* gas-phase ion-pair formation e⁻ + GaMeCl2 → GaMeCl⁺ + Cl⁻ + e⁻: r²SCAN-D4//ωB97X-D3(BJ) (remark: not checked against measurements) thermochemical threshold at 0 K 7.86 eV
* process RuH2F2(g) + e⁻ → RuH2F(g) + F⁺(g) + 2e⁻: ωB97M-V//ωB97X-D3(BJ) (remark: not checked against measurements; a species has a lower, rearranged form) thermochemical threshold at 0 K 22.15 eV
* the gas-phase dissociative ionization e⁻ + nBuOH → nPr⁺ (rearranged) + CH2OH + 2 e⁻, parent molecule: 1-butanol: r²SCAN-D4//ωB97X-D3(BJ) thermochemical threshold at 0 K 10.49 eV
* gas-phase dissociative electron attachment e⁻ + GeHMe2Cl → GeHMeCl⁻ + CH3: B2GP-PLYP-D3(BJ)//ωB97X-D3(BJ) (remark: not checked against measurements) thermochemical threshold at 0 K 1.31 eV
* gas-phase dissociative ionization e⁻ + GeCl2(NEt2) → GeCl2 + NEt2⁺ (rearranged) + 2 e⁻: ωB97M-V//ωB97X-D3(BJ) (remark: not checked against measurements) thermochemical threshold at 0 K 6.22 eV
* gas-phase electron–RuOCl3 collision process yielding the RuOCl2⁺ fragment ion, a neutral Cl atom and 2 free electrons: B2GP-PLYP-D3(BJ)//ωB97X-D3(BJ) (remark: not checked against measurements; spin-contaminated) thermochemical threshold at 0 K 12.27 eV
* gas-phase dissociative ionization e⁻ + PH2Ph → PH2 + Ph⁺ + 2 e⁻: B2GP-PLYP-D3(BJ)//ωB97X-D3(BJ) (remark: not checked against measurements) thermochemical threshold at 0 K 11.66 eV
* electron-attachment-induced cleavage of vapor-phase GeH2I into neutral GeHI and the atomic hydrogen anion: B2GP-PLYP-D3(BJ)//ωB97X-D3(BJ) (remark: not checked against measurements) thermochemical threshold at 0 K 1.38 eV
* the gas-phase dissociative ionization e⁻ + CH2=C=O → CH2C + O⁺ + 2 e⁻, parent molecule: ketene: B2GP-PLYP-D3(BJ)//ωB97X-D3(BJ) (remark: this method's mean absolute error is over its lab check's limit) thermochemical threshold at 0 K 20.98 eV
* the gas-phase dissociative ionization e⁻ + Pd(allyl)(OH) → Pd(OH) + allyl⁺ + 2 e⁻: B2GP-PLYP-D3(BJ)//ωB97X-D3(BJ) (remark: not checked against measurements) thermochemical threshold at 0 K 11.05 eV
* the gas-phase dissociative electron attachment e⁻ + CrOCl3 → CrOCl2 + Cl⁻: B2GP-PLYP-D3(BJ)//ωB97X-D3(BJ) (remark: not checked against measurements; spin-contaminated) thermochemical threshold at 0 K -1.63 eV
* the gas-phase dissociative electron attachment e⁻ + NbCl4(NCO) → NbCl3(NCO)⁻ + Cl: B2GP-PLYP-D3(BJ)//ωB97X-D3(BJ) (remark: not checked against measurements) thermochemical threshold at 0 K 0.61 eV
* gas-phase dissociative attachment (e + Al(SiH3)3 → SiH3 + Al(SiH3)2⁻): CCSD(T)//ωB97X-D3(BJ) (remark: not checked against measurements) thermochemical threshold at 0 K 1.00 eV
* process SiHClI(g) + e⁻ → SiClI(g) + H⁺(g) + 2e⁻: PBE0-D3(BJ)//ωB97X-D3(BJ) (remark: not checked against measurements) thermochemical threshold at 0 K 15.75 eV
* the gas-phase ion-pair formation e⁻ + Mo(NtBu)Br → Mo(NtBu)⁺ + Br⁻ + e⁻: PBE0-D3(BJ)//ωB97X-D3(BJ) (remark: not checked against measurements) thermochemical threshold at 0 K 7.07 eV
* the gas-phase ion-pair formation e⁻ + PtI4 → PtI3⁺ (rearranged) + I⁻ + e⁻: B2GP-PLYP-D3(BJ)//ωB97X-D3(BJ) (remark: not checked against measurements; a ground state's spin is unsure) thermochemical threshold at 0 K 7.18 eV